- Mg2SrSe4 [Immm]: r2SCAN+rVV10 net moment 0.00 μB per atom
- ZnHfSr2 [P4/mmm]: r²SCAN net moment 0.00 μB per atom
- RuTe2 [Pa-3]: r2SCAN+rVV10 net moment 0.00 μB per atom
- CsPO3 (cesium metaphosphate) [C222_1]: r2SCAN0 net moment 0.00 μB per atom